Simulation summary

PBEsol predicts that Ga1 In1 Li2 Se4 (I-42m, No. 121) (remark: without LO-TO splitting) has a highest phonon wavenumber at q = 0 (without LO–TO splitting) of 409 cm^-1.
SevenNet-0 (machine-learned potential) predicts that Ca3 Ge1 O5 (I4/mcm, No. 140) (remark: without LO-TO splitting) has a highest phonon wavenumber at q = 0 (without LO–TO splitting) of 772 cm^-1.
PET-OMat-S (machine-learned potential) predicts that C1 Cr1 Mo1 (P3m1, No. 156) (remark: without LO-TO splitting) has a highest phonon wavenumber at q = 0 (without LO–TO splitting) of 656 cm^-1.
PET-OMAD-S (machine-learned potential) gives Cs1 Ga1 Te2 (Ama2, No. 40) (remark: without LO-TO splitting) a highest phonon wavenumber at q = 0 (without LO–TO splitting) of 230 cm^-1.
rVV10 gives C12H24MnN6O2S4 (P21/c, No. 14) (at a pressure of 4 GPa) (remark: doubtful: the cell isn't fully relaxed; without LO-TO splitting) a highest phonon wavenumber at q = 0 (without LO–TO splitting) of 3381 cm^-1.
PET-OMat-S (machine-learned potential) predicts that Y3Fe2Co6Ni (R-3m) (remark: without LO-TO splitting) has a highest phonon wavenumber at q = 0 (without LO–TO splitting) of 277 cm^-1.
r2SCAN predicts that tin nitride (Pnma, No. 62) (remark: without LO-TO splitting) has a highest phonon wavenumber at q = 0 (without LO–TO splitting) of 751 cm^-1.
HSE06+D3(BJ) predicts that F8 I1 O2 Sb1 (P21/c, No. 14) (at a pressure of 2 GPa) (remark: without LO-TO splitting) has a highest phonon wavenumber at q = 0 (without LO–TO splitting) of 888 cm^-1.
PET-OMat-S (machine-learned potential) gives C1 Fe2 P2 Sr2 (C2/m, No. 12) (remark: without LO-TO splitting) a highest phonon wavenumber at q = 0 (without LO–TO splitting) of 819 cm^-1.
PET-OMat-S (machine-learned potential) predicts that Co5 Ge2 Ni2 Si2 (P3m1, No. 156) (remark: without LO-TO splitting) has a highest phonon wavenumber at q = 0 (without LO–TO splitting) of 397 cm^-1.
HSE06 predicts that Ag1 Al4 Ni1 Ru2 (P4mm, No. 99) (remark: without LO-TO splitting) has a highest phonon wavenumber at q = 0 (without LO–TO splitting) of 394 cm^-1.
MACE-MPA-0 (machine-learned potential) gives Cu1 Nb4 (Fmmm, No. 69) (remark: without LO-TO splitting) a highest phonon wavenumber at q = 0 (without LO–TO splitting) of 209 cm^-1.
PBEsol gives W2 Zr5 (R-3m, No. 166) (remark: without LO-TO splitting) a highest phonon wavenumber at q = 0 (without LO–TO splitting) of 199 cm^-1.
MACE-MPA-0 (machine-learned potential) predicts that N1 O2 Sc1 Zr1 (I212121, No. 24) (remark: without LO-TO splitting) has a highest phonon wavenumber at q = 0 (without LO–TO splitting) of 780 cm^-1.
SevenNet-l3i5 (machine-learned potential) predicts that Co3 Mg2 Ti2 (R3m, No. 160) (remark: without LO-TO splitting) has a highest phonon wavenumber at q = 0 (without LO–TO splitting) of 343 cm^-1.
PBEsol gives Zn4SSe2Te (Pmm2) (at 2 GPa) (remark: without LO-TO splitting) a highest phonon wavenumber at q = 0 (without LO–TO splitting) of 315 cm^-1.